Q: What does hybrid DFT (HSE06) give for RbKC2O2 (Cmcm) (+1.5% uniaxial strain along [010])?
A: The largest O–ligand distance in the first coordination shell is 1.301 angstrom and the strain averaged over the two transverse directions is -0.157 %.

Q: What does r²SCAN+rVV10 give for Sc3Hf2TaRu6 (Cmmm, #65)?
A: The ΔEf is -0.8 eV/atom.

Task: estimate the r²SCAN+rVV10 result for Mg2Ga (P-62m, #189) (remark: doubtful: it includes the strain energy of another functional's geometry).
Answer: total energy with respect to the P-62c structure -3.74 meV atom⁻¹

Task: estimate the HSEsol result for LaOH (F-43m, #216).
Answer: calculated Eg 4.7 eV

Q: What does EAM (force field) give for Pt4Al (I4/m, #87)?
A: The mean atomic volume is 15 Å3/atom.

Task: estimate the DFT (r2SCAN) result for Ba2NiAs2 (I4/mmm).
Answer: density ρ 4.688 g/cm3, average nearest-neighbor distance ⟨dNN⟩ 2.642 angstrom, a-axis lattice constant 4.727 angstrom, cell parameter along the c axis 15.32 angstrom and first-shell ⟨d⟩ at the As site 2.206 angstrom

Task: estimate the hybrid DFT (HSE06) result for Pd3Fe7 (C2/m, #12) (spin polarisation off).
Answer: density of states N(E) averaged over approximately EF ± 0.4 eV 0.746 states/eV per atom

Q: What does hybrid DFT (HSE06) give for Sc2FeIr2CoAl2 (P-4m2, #115)?
A: The calculated Eg is 0.0 eV.

Q: What does DFT (r2SCAN) give for c-BAs?
A: The ΔEf is -0.1 eV/atom.

Task: estimate the DFT (r2SCAN) result for CaHfO3 (R-3, #148).
Answer: bulk modulus K 145 GPa

Task: estimate the DFT (r2SCAN) result for PdNiGe2 (P21/m) (at 6 GPa).
Answer: density of states N(E) averaged over approximately EF ± 0.2 eV 0.307 states/eV per atom

Task: estimate the DFT (r2SCAN) result for ordered Sr2.5Ca0.5Hg2 (P4/mmm, #123).
Answer: density ρ 6.134 g/cm3, average nearest-neighbor distance ⟨dNN⟩ 3.464 angstrom, a-axis lattice constant 3.975 angstrom, cell parameter along the c axis 21.94 angstrom and average distance from the Hg site to its 8 nearest neighbors 3.432 angstrom